Calculated properties

In experiments on CuWO4 (P-1), the density is 7.5 g/cm³ (298 K).
Q: What does r²SCAN+U give for monoclinic wolframite-type CuWO4 (P2/c)?
A: The ρ is 7.90 g/cc and the E_compound − E_competing phases is 11 meV atom⁻¹.

Q: What does DFT (r2SCAN) give for orthorhombic Na4MoO4 (Cmcm)?
A: The ρ is 3.26 g/cc, the E_compound − E_competing phases is 97 meV atom⁻¹ and the energy of cohesion is 4.10 eV per atom.

Task: estimate the r²SCAN+U result for PdRu2O4 (P-1).
Answer: ρ 7.34 g/cc and E_compound − E_competing phases 253 meV atom⁻¹

Q: What does r²SCAN+rVV10 give for tetragonal NbV3O10 (P-4m2)?
A: The ρ is 3.76 g/cc, the E_compound − E_competing phases is 91 meV atom⁻¹ and the energy of cohesion is 6.08 eV per atom.

Task: estimate the r²SCAN+U+rVV10 result for tetragonal WSeF2 (P4212) (non-spin-polarized).
Answer: ρ 6.44 g/cc

Q: What does DFT (r2SCAN) give for hexagonal SrIn3 (P63/mmc) (non-spin-polarized)?
A: The ρ is 6.20 g/cc, the energy of cohesion is 2.68 eV per atom and the DOS at the Fermi level is 0.572 per eV per atom.

Q: What does DFT (r2SCAN) give for MnHfN (P21/m)?
A: The ρ is 10.92 g/cc, the energy of cohesion is 6.01 eV per atom and the DOS at the Fermi level is 0.328 per eV per atom.

Task: estimate the DFT (r2SCAN) result for tetragonal CuWO3 (P-4) (non-spin-polarized).
Answer: ρ 7.02 g/cc, energy of cohesion 5.80 eV per atom and DOS at the Fermi level 0.096 per eV per atom

Experimentally, CuGeO3 (Pmma) has a density of 5.11 g/cm³.
Q: What does r²SCAN+U give for orthorhombic CuGeO3 (Pmma)?
A: The ρ is 5.07 g/cc.

Q: What does DFT (r2SCAN) give for tetragonal DyFe4Al8 (I4/mmm)?
A: The ρ is 5.29 g/cc, the E_compound − E_competing phases is -28 meV atom⁻¹ and the DOS at the Fermi level is 0.47 per eV per atom.

Q: What does r²SCAN+rVV10 give for monoclinic ScAs3Se6 (P21/m)?
A: The ρ is 4.95 g/cc, the E_compound − E_competing phases is 34 meV atom⁻¹ and the energy of cohesion is 3.52 eV per atom.

Task: estimate the DFT (r2SCAN) result for orthorhombic Co2CuGe3 (P212121).
Answer: ρ 8.21 g/cc, E_compound − E_competing phases 61 meV atom⁻¹, energy of cohesion 4.17 eV per atom and DOS at the Fermi level 0.24 per eV per atom

Task: estimate the r²SCAN+rVV10 result for WNF (P21/c).
Answer: ρ 9.64 g/cc, E_compound − E_competing phases 4 meV atom⁻¹ and energy of cohesion 6.17 eV per atom

Task: estimate the DFT (r2SCAN) result for tetragonal LiMn2CuAs2 (P-4m2).
Answer: ρ 5.37 g/cc and energy of cohesion 3.40 eV per atom

Task: estimate the DFT (r2SCAN) result for tetragonal W4Ge3 (P4/nmm).
Answer: ρ 14.79 g/cc, E_compound − E_competing phases 96 meV atom⁻¹, energy of cohesion 6.12 eV per atom and DOS at the Fermi level 0.21 per eV per atom

Task: estimate the r²SCAN+U result for SrMn3O4 (P21).
Answer: ρ 5.14 g/cc

Q: What does DFT (r2SCAN) give for orthorhombic ZrFeSn2 (Pmma)?
A: The ρ is 7.87 g/cc, the E_compound − E_competing phases is 23 meV atom⁻¹, the energy of cohesion is 4.52 eV per atom and the DOS at the Fermi level is 0.38 per eV per atom.

Q: What does r²SCAN+rVV10 give for monoclinic Pt2TiSiS6 (Pm)?
A: The ρ is 5.21 g/cc, the E_compound − E_competing phases is 48 meV atom⁻¹, the energy of cohesion is 4.88 eV per atom and the DOS at the Fermi level is 0.05 per eV per atom.

Q: What does DFT (r2SCAN) give for monoclinic ZrTiGe2N5 (C2/m)?
A: The ρ is 5.63 g/cc, the E_compound − E_competing phases is 79 meV atom⁻¹, the energy of cohesion is 5.59 eV per atom and the DOS at the Fermi level is 0.14 per eV per atom.

Task: estimate the r²SCAN+rVV10 result for monoclinic Zr2PtSb4 (P21/m).
Answer: ρ 9.00 g/cc, E_compound − E_competing phases 72 meV atom⁻¹, energy of cohesion 4.86 eV per atom and DOS at the Fermi level 0.31 per eV per atom

Task: estimate the r²SCAN+U result for rhombohedral Mn3WO6 (R3).
Answer: ρ 6.41 g/cc and E_compound − E_competing phases 9 meV atom⁻¹

Q: What does DFT (r2SCAN) give for hexagonal Ba2SnO3 (P63)?
A: The ρ is 5.83 g/cc, the E_compound − E_competing phases is 107 meV atom⁻¹ and the energy of cohesion is 4.99 eV per atom.

Task: estimate the DFT (r2SCAN) result for hexagonal Ba2GaO3 (P63mc).
Answer: ρ 5.77 g/cc, E_compound − E_competing phases 92 meV atom⁻¹ and energy of cohesion 5.03 eV per atom

Task: estimate the r²SCAN+rVV10 result for MoNSeO7 (P-1).
Answer: ρ 3.59 g/cc, E_compound − E_competing phases 40 meV atom⁻¹ and energy of cohesion 4.44 eV per atom